First-principles data

According to r2SCAN, Zn3Co2Hf3 in P-62m has a Neel temperature of 262 K, a Curie Weiss temperature of 100 K, a magnon bandwidth of 344 meV and a slowest magnon speed of 43 km/s. According to r2SCAN, ScCu3O6 in Cmmm has a Neel temperature of 153 K, a mean field temperature of 188 K, a Curie Weiss temperature of -213 K, a magnon bandwidth of 80 meV, a fastest magnon speed of 38 km/s and a slowest magnon speed of 16 km/s.